{"compound": "MgCd2S3", "space_group": "I-4m2", "method": "DFT-PBEsol", "remark": "without LO-TO splitting", "highest optical phonon frequency at Γ [1/cm]": 347}